Simulation summary

The reaction Ru(EtCp)2 → C14H17Ru* + H* (by C-H scission, with the H going to the surface's O; Ru(EtCp)2 = bis(ethylcyclopentadienyl)ruthenium) at a full inhibitor layer of aniline (bound by aniline → C6H6N* + ½ H2; 4.0 per nm²), less one molecule per cell, on Ru(0001), with a quarter layer of O in hcp hollows (2×2) (1.76 nm² cell) was studied in r²SCAN+rVV10 (remark: an unconfirmed saddle), where its net Bader charge of the reacting Ru atom at the TS equals 0.15 e, its net Bader charge of the reacting O atom at the TS equals -0.96 e, its net Bader charge of the reacting C atom at the TS equals -0.22 e and its net Bader charge of the reacting H atom at the TS equals 0.08 e.